First-principles data

At the DFT-HSE06 level, SrGe₂P₂ (P4₂mc) shows a calculated smallest direct gap of 1.23 eV.
According to HSE06+D3, Pb₂HgBr₂F₂ (I4/mmm) has a calculated smallest direct gap of 2.62 eV, a mass density of 7.97 g/cm^3 and a formation energy with respect to competing phases of 68 meV atom⁻¹.
According to DFT-HSE06, LiMn₂FeO₆ (R3) has a calculated smallest direct gap of 2.60 eV and a mass density of 4.91 g/cm^3.
At the DFT-r2SCAN level, Sb2(AsO4)(PO4) (Pm) shows a calculated smallest direct gap of 4.11 eV.
According to DFT-HSE06, BeICl (Pbam) has a calculated smallest direct gap of 5.91 eV.
At the DFT-HSE06 level, SrCdAsH (P4/nmm) shows a calculated smallest direct gap of 1.76 eV.
According to DFT-HSE06, Hg₂SnCl₆ (R-3) has a calculated smallest direct gap of 3.69 eV.
According to r2SCAN+D4, α-ThCl₄ has a calculated smallest direct gap of 4.24 eV.
According to DFT-HSE06, Ga₃AsP₂ (Imm2) has a calculated smallest direct gap of 2.26 eV.
At the DFT-r2SCAN level, farringtonite Mg3(PO4)2 (P21/c) shows a calculated smallest direct gap of 5.97 eV.
At the DFT-HSE06 level, SrMg2RuH8 (P-3m1) shows a calculated smallest direct gap of 4.30 eV.
According to DFT-r2SCAN, PbDy2Si2S8 (C2/c) (remark: 4f levels left out) has a calculated smallest direct gap of 2.74 eV.